{"compound": "ordered Lu₂Te₁.₅S₁.₅", "space_group": "Pm", "method": "PBEsol", "enthalpy of formation [eV atom⁻¹]": -1.6}
{"compound": "Mg2Zn2SnPbO8", "space_group": "C2/m", "method": "r²SCAN+rVV10", "enthalpy of formation [eV atom⁻¹]": -2.0}